{"compound": "α-cristobalite SiO2(101) with 4.9 single silanols per nm²", "system": "band of the Hf-O stretch of OH bonded to Hf (mixed with the Hf-O stretch of O bonded to Hf and Ti; Hf-O stretch of OH bonded to Hf and Ti; one mode per cell) at the reacting site after the step Hf-O-H* + TiCl4 → Hf-O-TiCl3* + HCl (earlier: HfCl4 binds at O-H and loses Cl as HCl, then H2O replaces the grafted group's Cl with OH, releasing HCl (three times)), 1.6 nm² cell", "method": "r²SCAN+rVV10", "remark": "not checked against measurements; the product may have lower forms; less sure, as it couples to atoms that were held", "per-cell infrared absorption intensity for light polarized normal to the surface [km/mol]": 0.4}
{"compound": "otherwise H-covered Si(110)", "system": "band of the bend of SiH bonded to three Si (4 modes per cell) beside the reacting site before the step BH3(g) → BH2* + H* (at two bonded surface atoms (bare Si and bare Si)), 1.3 nm² cell", "method": "DFT (PBEsol)", "remark": "not checked against measurements", "per-cell infrared absorption intensity for light polarized normal to the surface [km/mol]": 1.8}